5-layer WS2 with AbA BcB AbA CaC AcA stacking, stacking order: bottom → top, anions: uppercase by rev-vdW-DF2 with spin-orbit coupling (remark: not checked against measurements) -> conduction band minimum at 0.53 of the way along Γ–K relative to the top vacuum level -4.341 eV, CBM weight on layer 1 from the bottom 4 %, CBM weight on layer 2 from the bottom 11 %, CBM weight on layer 3 from the bottom 29 %, CBM weight on layer 4 from the bottom 46 %, CBM weight on layer 5 from the bottom 10 %
the reaction SiHOC(CH3)(CHC(CH3)(O))* → SiOC(CH3)(CHC(CH3)(O))* + H* on Co/Si-terminated CoSi(100) by harmonic transition-state theory on r2SCAN+rVV10//rev-vdW-DF2 (remark: the same calculation in rev-vdW-DF2 missed its lab check on barriers; the slab's lower magnetic state isn't used) -> log10(kf/s⁻¹) at 200 °C 8.7, log10(kf/s⁻¹) at 300 °C 9.6, log10(kf/s⁻¹) at 400 °C 10.2, log10(k_rev/s⁻¹) at 300 °C, per site at unit coverages 11.9
tetragonal (P42/nmc) HfO2 with Si on 3.12% of the cation sites and Sn on 3.12% of the cation sites, stress-free, one quasi-random Hf30SiSnO64 cell by LDA (remark: not checked against measurements; the tetragonal cell is distorted, and is tetragonal only on average) -> average high-frequency dielectric constant ε∞ 5.10
H interstitial in a stack of amorphous HfO2 between two TiN(111) electrodes with 5.2 more O per nm², d = 0.9 Å from the electrode's outermost plane, interface 1, 8.6×10¹³ cm^-2 by r2SCAN (remark: one site in one model; includes a wider rearrangement of the stack; only its sign was checked against measurements) -> ΔΦB,n (> 0 when the effective work function increases) 0.25 eV
MeNH2 adsorbed on bare Si(100), with buckled dimers (p(2×2)), non-dissociative adsorption, θ = 0.85 nm⁻² by ωB97M-V//r2SCAN+rVV10 (remark: the same calculation in r2SCAN+rVV10 missed its lab check) -> adsorption energy, negative when adsorption is favourable -2.03 eV
beta-Ga2O3 in C2/m, niobium incorporated on the gallium sublattice (Nb_Ga), octahedrally coordinated Ga site, q = +2, defect density 1e20 cm⁻³, without phonon-carrier scattering, orientation-averaged by r2SCAN + T-matrix and Boltzmann transport (remark: this method missed its lab check on dopants that give free carriers; the defect's scattering is probably a little low; probably a little high, from the phonon mesh) -> κL reduction at 300 K 19 %, defect contribution to the thermal resistivity at 300 K 13 m K/kW
bare, unpassivated amorphous InGaZnO4, N atom (bonded to 2 C and Zr, and to Ga of the surface) of intact adsorbed ZrCp(NMe2)3, coverage 0.86 × 10¹⁴ cm⁻² by PBEsol ΔSCF on r2SCAN+rVV10 geometries (remark: not checked against measurements; one small patch, and a learned potential made the glass; at best metastable, as a reacted form is lower) -> N 1s core-level shift (CLS) referenced to N with 2 C and one Zr as bonded neighbors in an isolated ZrCp(NMe2)3 molecule 1.01 eV
a-InGaZnO (In:Ga:Zn = 1:1:2), O atom (bonded to 2 In and 2 Zn at 1.94 to 2.30 Å), non-defective cell, melt-quench realization 3 by r2SCAN (remark: such values missed their lab check; a learned potential made the glass) -> ¹⁷O quadrupolar coupling constant C_Q -2.29 MHz, quadrupole asymmetry parameter η 0.22